1. α-cristobalite SiO2(101) with 4.9 single silanols per nm², etch step (*O)2SnF2 + HF(g) + H2O(g) → (*O)SnF3···*OH + H2O(g) (HF adding across the Sn-O back bond, with H2O as the proton's relay; once the site has reacted with 1 HF; Sn in place of the reacting Si atom; the site also has a dative bond to *OH), 1.63 nm² cell: HSE06-D3(BJ)//r2SCAN+rVV10 (remark: not checked against measurements) overall reaction energy (isolated reactants to isolated products) -0.70 eV